First-principles data

- corundum (Al2O3), complex of N replacing O and Si replacing Al, charge +1, spin 1/2, about C1 symmetry, nucleus: Al with 5 O at 1.86 to 1.97 Å and 1 N at 1.93 Å, 1.93 Å from the atom with the most spin: PBEsol on HSE06 geometries (remark: the isotropic part lacks core polarization) isotropic hyperfine parameter a for ²⁷Al -18.2 MHz, ²⁷Al anisotropic hyperfine constant b (A∥ = a + 2b) 1.19 MHz
- 2H-AlN, complex of Sc replacing Al and a missing N atom, charge -1, spin 1, about Cs symmetry, nucleus: Al with 4 N at 1.86 to 1.93 Å, 3.05 Å from the atom with the most spin: PBEsol on HSE06 geometries (remark: the isotropic part lacks core polarization) isotropic hyperfine parameter a for ²⁷Al -1.76 MHz, ²⁷Al anisotropic hyperfine constant b (A∥ = a + 2b) 1.34 MHz